DFT results

crystal & system & theory & remark & result \\
\hline
thermal ALD of ruthenium on Ru(0001) with Ru(CH2CHCHCH2)(CO)3 as the precursor and 1,3-cyclohexadiene as the co-reactant & doses: 10 Pa for 2 s then 100 Pa for 10 s, with 5 s purges, chd: 1,3-cyclohexadiene & a mean-field microkinetic model on r2SCAN+rVV10//rev-vdW-DF2 (worse than guessing on published processes) & this model missed its lab check; the precursor already loosens a ligand as it lands; the model has no sink for the precursor's carbon, so any that stays limits growth; no growth of Ru, with solid C favoured; that may be false, as this functional puts deposition too far uphill & net growth per cycle of ruthenium at a deposition temperature of 200 °C 0.00 atoms/nm²; net growth per cycle of ruthenium at a deposition temperature of 300 °C 0.00 atoms/nm²; net growth per cycle of ruthenium at a deposition temperature of 400 °C 0.0066 atoms/nm² \\
RuH2(PF3)4–purge–SiH4–purge–H2–purge sequence for thermal atomic layer deposition of RuSi on RuSi(110) (CsCl prototype, Ru/Si surface termination) & doses: 10 Pa for 2 s then 100 Pa for 10 s then 100 Pa for 10 s, with 5 s purges & a mean-field microkinetic model on rev-vdW-DF2 (worse than guessing on published processes) & this model missed its lab check; growth from the precursor alone may be false; unlimited, CVD-like growth from an endless supply of gas, off the film's composition & net growth per cycle of ruthenium at a deposition temperature of 200 °C 1.4 atoms/nm²; net growth per cycle of silicon at a deposition temperature of 200 °C 2.1 atoms/nm² \\